| Formula | Space group | System | Functional | Result |
|---|---|---|---|---|
| TaGe$_3$ | I4/mmm | - | SevenNet-l3i5 (machine-learned potential) | formation enthalpy 0.16 eV/atom |
| CrB-type nickel monoboride | - | - | DFT-PBEsol | N(E) within ~0.2 eV of E$_F$ 0.285 states/eV per atom; average electron speed at the Fermi level 4.538 10⁵ m/s; directionally averaged bare plasma frequency 4.954 eV; direction-averaged resistivity scaling figure of merit (ρ$_{0λ}$) 10.90 10⁻¹⁶ Ω m² |
| HfTaNb$_2$C$_4$ | I-4m2 | - | DFT-PBEsol | lowest optical-branch frequency at the BZ center (negative for an imaginary mode) 147.6 cm⁻¹; phonon contribution to the basal-plane electrical resistivity at 300 K 18.23 uOhm cm; phonon resistivity ρ$_{ph}$ parallel to c at T = 300 K 32.26 uOhm cm; λ$_{ep}$ 0.667; electron mean free path λ (300 K) 4.859 nm |
| Pt$_5$AlP | P4/mmm | on the lattice of Pt5InP | DFT (LDA) | N(E) within ~0.2 eV of E$_F$ 0.165 states/eV per atom |